DFT (r2SCAN) run on monoclinic VInSe₃ (P2₁/m) finished: distance to the next valence band of its spin = 0.28 eV
DFT (r2SCAN) run on orthorhombic PdSrO₂ (Cmme) finished: density = 6.63 g/cm³
DFT (r2SCAN) run on monoclinic PtPd₂Fe (P2₁/m) finished: mean Bader basin volume (Fe) = 10.2 Å³, mean Bader basin volume (Pd) = 15.1 Å³, mean Bader basin volume (Pt) = 17.8 Å³
r2SCAN+rVV10 run on tetragonal PbRaBr₄ (P4/mmm) finished: electrons per atom (filled shells, Pb 6s) = 2.0, band centre from the valence band top (filled shells, Pb 6s) = -6.42 eV, electrons per atom (filled shells, Pb 6p) = 1.3, electrons per atom (filled shells, Br 4p) = 5.6, band centre from the valence band top (filled shells, Br 4p) = -1.14 eV